{"compound": "AgCu", "system": "thin (001)-oriented layer, thickness ~9 Å, In replacing the outermost Ag atoms", "method": "PBEsol", "mean nearest-neighbour distance [Å]": 2.566, "separation of the outermost nuclei along the surface normal [Å]": 7.426, "distance from a substituent to the closest unsubstituted atom of the slab [Å]": 2.677}
{"compound": "Lu2AlGaB8(010) slab", "space_group": "Amm2", "system": "4.6 Å slab", "method": "r²SCAN", "mean nearest-neighbour distance [Å]": 1.951, "separation of the film's two opposite outermost atomic planes [Å]": 3.579, "shortest interatomic distance [Å]": 1.645}
{"compound": "Co2Pd(110) slab", "space_group": "I4/mmm", "system": "7.4 Å slab", "method": "PBEsol", "mean nearest-neighbour distance [Å]": 2.388, "separation of the film's two opposite outermost atomic planes [Å]": 5.750, "shortest interatomic distance [Å]": 2.287}
{"compound": "TaS2", "space_group": "R-3m", "system": "sheet, 3 layers", "method": "PBE+D3(BJ)", "mean nearest-neighbour distance [Å]": 2.467, "separation of the outermost nuclei along the surface normal [Å]": 14.84, "average layer-to-layer distance [Å]": 5.875}
{"compound": "TaW2(001) slab", "space_group": "Fmmm", "system": "20.2 Å slab", "method": "PBEsol", "mean nearest-neighbour distance [Å]": 2.716, "separation of the film's two opposite outermost atomic planes [Å]": 17.92, "shortest interatomic distance [Å]": 2.700}
{"compound": "orthorhombic nickel germanide(100) slab", "system": "5.4 Å slab", "method": "PBE", "mean nearest-neighbour distance [Å]": 2.360, "separation of the film's two opposite outermost atomic planes [Å]": 4.865, "shortest interatomic distance [Å]": 2.319}
{"compound": "Ta3WMo2(010) slab", "space_group": "Amm2", "system": "9.6 Å slab", "method": "r²SCAN", "mean nearest-neighbour distance [Å]": 2.613, "separation of the film's two opposite outermost atomic planes [Å]": 7.900, "shortest interatomic distance [Å]": 2.441}
{"compound": "ordered Ge0.5Si0.5O2(001) slab", "space_group": "P21/c", "system": "9.4 Å slab", "method": "PBEsol", "mean nearest-neighbour distance [Å]": 1.732, "separation of the film's two opposite outermost atomic planes [Å]": 8.797, "shortest interatomic distance [Å]": 1.639}
{"compound": "ordered MoS0.75Te1.25", "space_group": "Pm", "system": "two-dimensional crystal, 2-layer", "method": "PBE+D3(BJ)", "mean nearest-neighbour distance [Å]": 2.560, "separation of the outermost nuclei along the surface normal [Å]": 23.98, "average layer-to-layer distance [Å]": 13.44}
{"compound": "ordered InP0.5Sb0.5(11-20) slab", "space_group": "P3m1", "system": "8.7 Å slab", "method": "PBEsol", "mean nearest-neighbour distance [Å]": 2.594, "separation of the film's two opposite outermost atomic planes [Å]": 7.647, "shortest interatomic distance [Å]": 2.501}
{"compound": "PdTe2 (palladium ditelluride)", "space_group": "P-3m1", "system": "(10-10)-oriented surface, 17.5 Å slab", "method": "PBEsol", "mean nearest-neighbour distance [Å]": 2.657, "separation of the film's two opposite outermost atomic planes [Å]": 16.08, "shortest interatomic distance [Å]": 2.643}
{"compound": "Hf3ZrS4Se4", "space_group": "P3m1", "system": "two-dimensional crystal, 2-layer", "method": "PBE+D3(BJ)", "mean nearest-neighbour distance [Å]": 2.588, "separation of the outermost nuclei along the surface normal [Å]": 8.980, "average layer-to-layer distance [Å]": 5.937}
{"compound": "PtTe", "space_group": "R-3m", "system": "two-dimensional crystal, 3-layer", "method": "PBE+D3(BJ)", "mean nearest-neighbour distance [Å]": 2.605, "separation of the outermost nuclei along the surface normal [Å]": 17.12, "average layer-to-layer distance [Å]": 6.570}
{"compound": "Ga2S3", "space_group": "Imm2", "system": "(100) surface, 7.3 Å film", "method": "LDA", "mean nearest-neighbour distance [Å]": 2.219, "separation of the film's two opposite outermost atomic planes [Å]": 7.126, "shortest interatomic distance [Å]": 2.194}
{"compound": "FeB-type titanium monosilicide(100) slab", "system": "13.1 Å slab", "method": "PBE", "mean nearest-neighbour distance [Å]": 2.468, "separation of the film's two opposite outermost atomic planes [Å]": 11.41, "shortest interatomic distance [Å]": 2.380}
{"compound": "In3P2Sb", "space_group": "I-4m2", "system": "(100) surface, 6.5 Å film", "method": "PBEsol", "mean nearest-neighbour distance [Å]": 2.593, "separation of the film's two opposite outermost atomic planes [Å]": 5.178, "shortest interatomic distance [Å]": 2.541}
{"compound": "WC-type tantalum carbide(11-20) slab", "system": "7.6 Å slab", "method": "PBEsol", "mean nearest-neighbour distance [Å]": 2.138, "separation of the film's two opposite outermost atomic planes [Å]": 5.807, "shortest interatomic distance [Å]": 2.037}
{"compound": "ZrTiNbN3(010) slab", "space_group": "Imm2", "system": "4.4 Å slab", "method": "PBE", "mean nearest-neighbour distance [Å]": 2.158, "separation of the film's two opposite outermost atomic planes [Å]": 2.578, "shortest interatomic distance [Å]": 2.150}
{"compound": "InGaS2", "space_group": "P63mc", "system": "sheet, 1 layer", "method": "PBE+D3(BJ)", "mean nearest-neighbour distance [Å]": 2.447, "separation of the outermost nuclei along the surface normal [Å]": 4.951, "cell parameter a [Å]": 3.725}
{"compound": "PbGeO4(010) slab", "space_group": "Cmmm", "system": "10.3 Å slab", "method": "PBE", "mean nearest-neighbour distance [Å]": 1.982, "separation of the film's two opposite outermost atomic planes [Å]": 9.292, "shortest interatomic distance [Å]": 1.855}
{"compound": "SbGa2P2As(100) slab", "space_group": "Imm2", "system": "5.9 Å slab", "method": "PBE", "mean nearest-neighbour distance [Å]": 2.489, "separation of the film's two opposite outermost atomic planes [Å]": 4.556, "shortest interatomic distance [Å]": 2.369}
{"compound": "TaNbC2", "space_group": "P4/mmm", "system": "(110) surface, 4.4 Å film", "method": "LDA", "mean nearest-neighbour distance [Å]": 2.109, "separation of the film's two opposite outermost atomic planes [Å]": 2.228, "shortest interatomic distance [Å]": 2.095}
{"compound": "B1 yttrium antimonide(001) slab", "system": "9.2 Å slab", "method": "PBEsol", "mean nearest-neighbour distance [Å]": 3.010, "separation of the film's two opposite outermost atomic planes [Å]": 6.304, "shortest interatomic distance [Å]": 2.959}
{"compound": "NiZnSn2(10-10) slab", "space_group": "P-3m1", "system": "10.8 Å slab", "method": "PBEsol", "mean nearest-neighbour distance [Å]": 2.526, "separation of the film's two opposite outermost atomic planes [Å]": 9.283, "shortest interatomic distance [Å]": 2.487}